{"formula": "Si(100)-(2×1), with one H on each dimer atom versus amorphous SiO2 with 4.1 OH per nm²", "case": "initial uptake of dichlorobis(cyclopentadienyl)hafnium with no inhibitor, precursor at 10 Pa", "xc": "transition-state theory on ωB97M-V//r²SCAN+rVV10 (no better than guessing on published processes)", "remark": "r2SCAN+rVV10 missed its lab check on sticking probabilities; first steps on ideal surfaces, not a film's selectivity; one patch of a glass that a learned potential made; the limits are for a further step that takes 1 s or no time; the reference surface relaxed to a lower form; the slab has a lower form; this approach missed its lab check on selectivity; uptake on SiO2 may be too low", "lower bound of the common logarithm of the H-terminated Si to SiO2 uptake-rate ratio at T = 150 °C": -26.5, "lower bound of the common logarithm of the H-terminated Si to SiO2 uptake-rate ratio at T = 250 °C": -19.3, "lower bound of the common logarithm of the H-terminated Si to SiO2 uptake-rate ratio at T = 350 °C": -16.0, "upper limit on the base-10 logarithm of the ratio of precursor uptake rates on hydrogen-passivated silicon versus SiO2 at 150 °C": -12.3, "upper limit on the base-10 logarithm of the ratio of precursor uptake rates on hydrogen-passivated silicon versus SiO2 at 250 °C": -9.6, "upper limit on the base-10 logarithm of the ratio of precursor uptake rates on hydrogen-passivated silicon versus SiO2 at 350 °C": -7.8}